With rev-vdW-DF2, we obtain for N atom adsorbed on the clean Cu(110) surface (0.93/nm² coverage) a shortest bond length between an N atom of the adsorbate and an Cu atom of the surface of 1.96 angstrom.